Computed values

formula  symmetry  case  method  result
intermetallic Ti$_2$TaPb  P4/mmm  -  r²SCAN  formation energy -0.11 eV per atom
potassium lanthanum telluride (KLaTe$_2$)  R-3m  -  HSE  calculated band gap 2.26 eV
intermetallic Ta$_3$Pd  Pm-3n  -  LAK  formation energy -0.10 eV per atom
intermetallic RuRh$_2$Pt  I-4m2  under uniaxial strain of +1.5% in the [001] direction, other dimensions fixed  GGA-PBEsol  lowest optical phonon at the zone centre (negative if imaginary) 156.4 cm⁻¹